clean NiSi(010) surface (indexed in Pnma with b as the shortest axis), C atom (bonded to H and 2 C, and to Ni of the surface; one of 2 alike) of intact adsorbed pyridine, coverage 0.89 per nm²
functional: r2SCAN+rVV10
remark: the thin slab distorts; the surface is metastable, as it has a lower form
carbon–hydrogen bond length: 1.08 Å
shortest C-C bond distance: 1.39 Å
upper end of the C–C bond-length range: 1.48 Å
r(C_ads–Ni_surf): 2.10 Å
vertical distance above the highest heavy atom of the adsorbate-free surface: 2.2 Å

one Sr atom on free-standing monolayer 1H-TaS2 with two S vacancies, one in each face and as close as they can be, where it lands, in a periodic sheet of 46 atoms
functional: rev-vdW-DF2
work function of the face carrying the atom: 4.67 eV